Calculated properties

Si-H bond breaking by aqueous OH⁻ etchant on silicon (Si(SiH3)2F-H cluster model), explicit solvation by 3 further H2O, 1 mol dm⁻³ etchant, by an associative mechanism; ωB97M-V/C-PCM//B3LYP-D4 (remark: this method missed its lab check); free energy of the pre-reaction complex with respect to the isolated reactants at 25 °C 35.0 kJ/mol; G(adduct intermediate) − G(separated reactants) at 25 °C -25.3 kJ/mol; free-energy change at 25 °C on going from the separated reactants to the second transition state (in which Si–H breaks and 2 H transfers occur) 23.6 kJ/mol; Gibbs energy ΔG of the post-reactive complex relative to the reactants at infinite separation (25 °C) -98.1 kJ/mol
reaction of aqueous HF2⁻ with SiH2(SiH3)-Br (a cluster model of Si after halogen etching) that breaks the Si-Br bond, explicit solvation by 3 further H2O, 1 mol dm⁻³ etchant, by an associative mechanism; LC-ωPBE-D3(BJ)/SMD//B3LYP-D4 (remark: this method missed its lab check); free energy of the pre-reaction complex with respect to the isolated reactants at 25 °C 33.3 kJ/mol; G(adduct intermediate) − G(separated reactants) at 25 °C -18.3 kJ/mol; Gibbs energy of the second transition state relative to the separated reactants (Si-O forms and Si-Br breaks, 25 °C) 3.4 kJ/mol; Gibbs energy ΔG of the post-reactive complex relative to the reactants at infinite separation (25 °C) -32.8 kJ/mol